At the r2SCAN+rVV10 level, RuNa2ONBr5 [Pmn2_1] (non-spin-polarized) shows a shear elastic modulus of 4 GPa and a modulus of elasticity in tension of 11 GPa.